First-principles data

crystal & method & V/N [Å^3/atom] \\
\hline
D03 Cu$_{3}$Al & r²SCAN & 12.1 \\